DFT results

## orthorhombic tridymite (SiO₂) (space group No. 20), (001) plane strained biaxially by -2%
Vashishta (force field) results
energy difference ΔE with respect to the unstrained lattice: 2.489 meV/atom
average in-plane normal stress (+ tensile, − compressive): -1.429 GPa

## ThCr2Si2-type BaFe₂As₂, (001) plane strained biaxially by -1.2%
LDA results
density of states within about 0.2 eV of the Fermi energy: 0.733 states/eV per atom

## KScTi2O6 (space group Fm-3m)
B3LYP results
calculated direct band gap: 2.838 eV

## 2H-Si₀.₅Ge₀.₅
HSE06@PBE results
calculated electronic band gap: 0.97 eV
experimental value: Si0.5Ge0.5 (alloy, amorphous): optical gap = 1.45 eV (film, hydrogenated a-Si,Ge:H, about 50 at.% Ge, glow discharge, Tauc plot)